DFT results

* Cu2Al2Te3S [C2]: r2SCAN+rVV10 1D u_rms(Cu) at 0 K 0.052 Å, 1D u_rms(Al) at 0 K 0.053 Å, 1D u_rms(Te) at 0 K 0.038 Å, 1D u_rms(S) at 0 K 0.051 Å
* PdAsS [P213]: DFT (r2SCAN) 1D u_rms(Pd) at 0 K 0.036 Å, 1D u_rms(As) at 0 K 0.039 Å, 1D u_rms(S) at 0 K 0.049 Å
* Ag2Ga2Te3S [C2]: r2SCAN+rVV10 1D u_rms(Ag) at 0 K 0.054 Å, 1D u_rms(Ga) at 0 K 0.046 Å, 1D u_rms(Te) at 0 K 0.041 Å, 1D u_rms(S) at 0 K 0.054 Å
* CaLaO2(O2) [Cm]: DFT (r2SCAN) 1D u_rms(Ca) at 0 K 0.050 Å, 1D u_rms(La) at 0 K 0.034 Å, 1D u_rms(O) at 0 K 0.068 Å
* NaEuCu2F8 [I422]: DFT (r2SCAN) 1D u_rms(Na) at 0 K 0.066 Å, 1D u_rms(Eu) at 0 K 0.033 Å, 1D u_rms(Cu) at 0 K 0.044 Å, 1D u_rms(F) at 0 K 0.065 Å
* Sr2GaAlSe5 [Cmc21]: r2SCAN+rVV10 1D u_rms(Sr) at 0 K 0.045 Å, 1D u_rms(Ga) at 0 K 0.043 Å, 1D u_rms(Al) at 0 K 0.057 Å, 1D u_rms(Se) at 0 K 0.045 Å
* Ba2InGaS5 [Cmc2_1]: r2SCAN+rVV10 1D u_rms(Ba) at 0 K 0.040 Å, 1D u_rms(In) at 0 K 0.042 Å, 1D u_rms(Ga) at 0 K 0.045 Å, 1D u_rms(S) at 0 K 0.055 Å
* InGaSeS2 [Cmc2_1]: r2SCAN+rVV10 1D u_rms(In) at 0 K 0.041 Å, 1D u_rms(Ga) at 0 K 0.045 Å, 1D u_rms(Se) at 0 K 0.043 Å, 1D u_rms(S) at 0 K 0.052 Å
* GeSi2As4 [I-42m]: DFT (r2SCAN) 1D u_rms(Ge) at 0 K 0.042 Å, 1D u_rms(Si) at 0 K 0.050 Å, 1D u_rms(As) at 0 K 0.042 Å
* MgZrO3 [R3c]: DFT (r2SCAN) 1D u_rms(Mg) at 0 K 0.050 Å, 1D u_rms(Zr) at 0 K 0.033 Å, 1D u_rms(O) at 0 K 0.054 Å
* ZnMnSe2 [P3m1]: DFT (r2SCAN) 1D u_rms(Zn) at 0 K 0.050 Å, 1D u_rms(Mn) at 0 K 0.052 Å, 1D u_rms(Se) at 0 K 0.044 Å
* Cd2TeS [R3m]: r2SCAN+rVV10 1D u_rms(Cd) at 0 K 0.049 Å, 1D u_rms(Te) at 0 K 0.044 Å, 1D u_rms(S) at 0 K 0.055 Å
* GeOSe [P2_1/c]: r2SCAN+rVV10 1D u_rms(Ge) at 0 K 0.042 Å, 1D u_rms(O) at 0 K 0.068 Å, 1D u_rms(Se) at 0 K 0.051 Å
* SrGa2S4 [I422]: DFT (r2SCAN) 1D u_rms(Sr) at 0 K 0.048 Å, 1D u_rms(Ga) at 0 K 0.044 Å, 1D u_rms(S) at 0 K 0.054 Å
* Mg2P2Se6 [C2/m]: r2SCAN+rVV10 1D u_rms(Mg) at 0 K 0.062 Å, 1D u_rms(P) at 0 K 0.046 Å, 1D u_rms(Se) at 0 K 0.045 Å
* MgMn2SnO6 [R3]: r2SCAN+U 1D u_rms(Mg) at 0 K 0.051 Å, 1D u_rms(Mn) at 0 K 0.038 Å, 1D u_rms(Sn) at 0 K 0.030 Å, 1D u_rms(O) at 0 K 0.053 Å
* B20 RuGe [P2_13]: DFT (r2SCAN) 1D u_rms(Ru) at 0 K 0.032 Å, 1D u_rms(Ge) at 0 K 0.037 Å
* In2GeSe [I-42d]: r2SCAN+rVV10 1D u_rms(In) at 0 K 0.044 Å, 1D u_rms(Ge) at 0 K 0.045 Å, 1D u_rms(Se) at 0 K 0.045 Å
* AuGeAs [C2]: DFT (r2SCAN) 1D u_rms(Au) at 0 K 0.032 Å, 1D u_rms(Ge) at 0 K 0.040 Å, 1D u_rms(As) at 0 K 0.039 Å
* Ag2CdSnSe2S2 [Fmm2]: r2SCAN+rVV10 1D u_rms(Ag) at 0 K 0.061 Å, 1D u_rms(Cd) at 0 K 0.050 Å, 1D u_rms(Sn) at 0 K 0.041 Å, 1D u_rms(Se) at 0 K 0.050 Å, 1D u_rms(S) at 0 K 0.056 Å
* BaAg2VS4 [I222]: DFT (r2SCAN) 1D u_rms(Ag) at 0 K 0.056 Å, 1D u_rms(Ba) at 0 K 0.044 Å, 1D u_rms(V) at 0 K 0.048 Å, 1D u_rms(S) at 0 K 0.059 Å
* NaPb2IO6 [P2_1/c]: DFT (r2SCAN) 1D u_rms(Na) at 0 K 0.062 Å, 1D u_rms(Pb) at 0 K 0.038 Å, 1D u_rms(I) at 0 K 0.031 Å, 1D u_rms(O) at 0 K 0.064 Å
* KLiN2H4S2O6 [P2_1]: DFT (r2SCAN) 1D u_rms(K) at 0 K 0.066 Å, 1D u_rms(Li) at 0 K 0.084 Å, 1D u_rms(N) at 0 K 0.072 Å, 1D u_rms(H) at 0 K 0.142 Å, 1D u_rms(S) at 0 K 0.050 Å, 1D u_rms(O) at 0 K 0.073 Å
* Mg2InMoO6 [P1]: r2SCAN+U 1D u_rms(Mg) at 0 K 0.050 Å, 1D u_rms(In) at 0 K 0.033 Å, 1D u_rms(Mo) at 0 K 0.031 Å, 1D u_rms(O) at 0 K 0.054 Å
* RbVP2S7 [C2]: r2SCAN+rVV10 1D u_rms(Rb) at 0 K 0.064 Å, 1D u_rms(V) at 0 K 0.049 Å, 1D u_rms(P) at 0 K 0.049 Å, 1D u_rms(S) at 0 K 0.059 Å
* ZnZrNb2O8 [P2]: DFT (r2SCAN) 1D u_rms(Zn) at 0 K 0.045 Å, 1D u_rms(Zr) at 0 K 0.035 Å, 1D u_rms(Nb) at 0 K 0.033 Å, 1D u_rms(O) at 0 K 0.056 Å
* Y2VO4(PO4) [I-4m2]: DFT (r2SCAN) 1D u_rms(Y) at 0 K 0.035 Å, 1D u_rms(V) at 0 K 0.036 Å, 1D u_rms(P) at 0 K 0.039 Å, 1D u_rms(O) at 0 K 0.058 Å
* copper indium selenide [P-4m2]: r2SCAN+rVV10 1D u_rms(Cu) at 0 K 0.055 Å, 1D u_rms(In) at 0 K 0.042 Å, 1D u_rms(Se) at 0 K 0.044 Å
* CdZn2Te3 [Cc]: r2SCAN+rVV10 1D u_rms(Cd) at 0 K 0.047 Å, 1D u_rms(Zn) at 0 K 0.051 Å, 1D u_rms(Te) at 0 K 0.040 Å
* Co21Sn2B6 [Fm-3m]: DFT (r2SCAN) 1D u_rms(Co) at 0 K 0.040 Å, 1D u_rms(Sn) at 0 K 0.035 Å, 1D u_rms(B) at 0 K 0.061 Å
* Mg3In2Se6 [R3]: r2SCAN+rVV10 1D u_rms(Mg) at 0 K 0.062 Å, 1D u_rms(In) at 0 K 0.043 Å, 1D u_rms(Se) at 0 K 0.047 Å
* dilithium tungstate(IV): DFT (r2SCAN) 1D u_rms(Li) at 0 K 0.087 Å, 1D u_rms(W) at 0 K 0.030 Å, 1D u_rms(O) at 0 K 0.057 Å